Simulation summary

At the r2SCAN level, Cl on O's site in amorphous InGaZnO4 of low density (5.24 g/cm³) (Fermi level at the conduction band minimum, against ½Cl2 and ½O2) (remark: a learned potential made the glass; not checked against measurements; some of its traps are shallow in r2SCAN, and may ionise in a larger cell) shows a formation energy spread (1σ) over sites at charge -1 of 0.45 eV.